Simulation summary

[PBEsol] lone carbon adatom on monolayer MoSe2 (remark: not checked against measurements; the adatom is metastable, as it's lower once it enters or rearranges the surface): adatom adsorption energy E_ads (gas-phase atom as zero, negative if bound) = -4.639 eV
[r2SCAN+rVV10] a single W adatom on one layer of pseudomorphic Rh on Cu(111) (remark: this method missed its lab check on metal adatoms; the program warned about an electronic state; the slab's magnetism may be an artefact; the added element's arrangement is assumed): adatom adsorption energy E_ads (gas-phase atom as zero, negative if bound) = -5.786 eV
[r2SCAN+rVV10] adsorbed Au monomer on Al(111) stretched biaxially by 1.5% (remark: this method missed its lab check on metal adatoms): adatom adsorption energy E_ads (gas-phase atom as zero, negative if bound) = -3.768 eV
[rev-vdW-DF2] one adsorbed iron atom on a dimerized Si(100)-(2×1) surface whose dimer atoms each carry a single chlorine atom (remark: the same calculation in r2SCAN+rVV10 missed its lab check on metal adatoms; the adatom is metastable, as it's lower once it enters or rearranges the surface; it lies within the top layers, so is no ordinary adatom): adatom adsorption energy E_ads (gas-phase atom as zero, negative if bound) = -3.226 eV
[PBEsol] single iron adatom supported on monolayer SnS2 in the 1T phase (remark: the same calculation in r2SCAN+rVV10 missed its lab check on metal adatoms): adatom adsorption energy E_ads (gas-phase atom as zero, negative if bound) = -4.683 eV
[RPBE] isolated Al adatom on F-terminated TiN(111) (a full F monolayer in place of the next N layer) (remark: the same calculation in r2SCAN+rVV10 missed its lab check on metal adatoms; the adatom is metastable, as it's lower once it enters or rearranges the surface; an idealized termination): adatom adsorption energy E_ads (gas-phase atom as zero, negative if bound) = -1.020 eV
[r2SCAN+rVV10] single W atom adsorbed on the Pt(111) surface at 1/4 ML N coverage (remark: this method missed its lab check on metal adatoms; the adatom is metastable, as it's lower once it enters or rearranges the surface; the program warned about an electronic state; the added element's arrangement is assumed): adatom adsorption energy E_ads (gas-phase atom as zero, negative if bound) = -6.978 eV
[HSE06+D3(BJ)//r2SCAN+rVV10] single tantalum adatom supported on monolayer ZrS2 in the 1T phase (remark: the same calculation in r2SCAN+rVV10 missed its lab check on metal adatoms): adatom adsorption energy E_ads (gas-phase atom as zero, negative if bound) = -5.823 eV
[r2SCAN+rVV10] one Zn adatom on the H-saturated 4H-SiC(0001) surface, a single H on each topmost Si atom (remark: this method missed its lab check on metal adatoms): adatom adsorption energy E_ads (gas-phase atom as zero, negative if bound) = -0.095 eV
[PBEsol] lone carbon adatom on monolayer WS2 (remark: not checked against measurements): adatom adsorption energy E_ads (gas-phase atom as zero, negative if bound) = -2.120 eV
[r2SCAN+rVV10] a single Ti adatom on Ti(0001) under 1.5% of biaxial tension (remark: this method missed its lab check on metal adatoms): adatom adsorption energy E_ads (gas-phase atom as zero, negative if bound) = -4.088 eV
[PBEsol] one Co atom adsorbed on two W monolayers grown pseudomorphically on Ta(110) (remark: the same calculation in r2SCAN+rVV10 missed its lab check on metal adatoms; the added element's arrangement is assumed): adatom adsorption energy E_ads (gas-phase atom as zero, negative if bound) = -5.310 eV
[r2SCAN+rVV10] Ag_1 on clean TiC(100) (remark: this method missed its lab check on metal adatoms): adatom adsorption energy E_ads (gas-phase atom as zero, negative if bound) = -1.813 eV
[PBEsol] V monomer on Ru(0001) (remark: the same calculation in r2SCAN+rVV10 missed its lab check on metal adatoms): adatom adsorption energy E_ads (gas-phase atom as zero, negative if bound) = -5.944 eV
[PBEsol] Hf monomer on Ag(111) (remark: the same calculation in r2SCAN+rVV10 missed its lab check on metal adatoms; functionals disagree on its spin): adatom adsorption energy E_ads (gas-phase atom as zero, negative if bound) = -3.616 eV
[rev-vdW-DF2] a single Os adatom on bare AlN(10-10) (remark: the same calculation in r2SCAN+rVV10 missed its lab check on metal adatoms; a lower site may have been missed; functionals disagree on its spin): adatom adsorption energy E_ads (gas-phase atom as zero, negative if bound) = -3.501 eV
[RPBE] Ge monomer on Re(0001) (remark: not checked against measurements): adatom adsorption energy E_ads (gas-phase atom as zero, negative if bound) = -4.083 eV
[r2SCAN+rVV10] Re monomer on Ni(111) (remark: this method missed its lab check on metal adatoms; functionals disagree on its spin): adatom adsorption energy E_ads (gas-phase atom as zero, negative if bound) = -4.354 eV
[RPBE] Mn monomer on W(211) (remark: the same calculation in r2SCAN+rVV10 missed its lab check on metal adatoms): adatom adsorption energy E_ads (gas-phase atom as zero, negative if bound) = -3.438 eV
[PBEsol] isolated Mo adatom on clean β-Si3N4(0001) (remark: the same calculation in r2SCAN+rVV10 missed its lab check on metal adatoms; the surface is metastable, as it has a lower form): adatom adsorption energy E_ads (gas-phase atom as zero, negative if bound) = -6.288 eV
[HSE06+D3(BJ)//r2SCAN+rVV10] single germanium adatom supported on monolayer PtS2 in the 1T phase (remark: not checked against measurements): adatom adsorption energy E_ads (gas-phase atom as zero, negative if bound) = -1.782 eV